Calculated properties

Within PBE0-D3(BJ), gaseous LaCp3(NH3) is found to have a shortest La-C bond in the coordination sphere of the central atom of 2.819 angstrom, a largest La-C separation between central La and a ligand C of 2.861 angstrom, a La-N bond distance, center to ligand of 2.686 angstrom, an intrinsic atomic orbital partial charge on the central lanthanum of 1.08 e and a Bader charge of the central La atom of 1.89 e.

Within PBE0-D3(BJ), gaseous LaCp2(OH) is found to have a shortest La-C bond in the coordination sphere of the central atom of 2.814 angstrom, a largest La-C separation between central La and a ligand C of 2.838 angstrom, a La-O bond distance, center to ligand of 2.135 angstrom, an intrinsic atomic orbital partial charge on the central lanthanum of 1.23 e and a Bader charge of the central La atom of 2.01 e.

gaseous LaCp3 (name: tris(cyclopentadienyl)lanthanum) was studied in ωB97X-D3(BJ), where its shortest La–C bond length (central atom to ligand) equals 2.797 angstrom, its longest centre–ligand distance r<sub>max</sub>(La–C) equals 2.823 angstrom and its ∠Cp–La–Cp equals 120 deg.

gaseous LaCp2Cl was studied in PBE0-D3(BJ), where its shortest La-C bond in the coordination sphere of the central atom equals 2.784 angstrom, its largest La-C separation between central La and a ligand C equals 2.796 angstrom, its La-Cl bond distance, center to ligand equals 2.638 angstrom, its intrinsic atomic orbital partial charge on the central lanthanum equals 1.17 e and its Bader charge of the central La atom equals 1.95 e.

Within PBE0-D3(BJ), gaseous LaCp2(OiPr) is found to have a shortest La-C bond in the coordination sphere of the central atom of 2.814 angstrom, a largest La-C separation between central La and a ligand C of 2.837 angstrom, a La-O bond distance, center to ligand of 2.128 angstrom, an intrinsic atomic orbital partial charge on the central lanthanum of 1.20 e and a Bader charge of the central La atom of 1.99 e.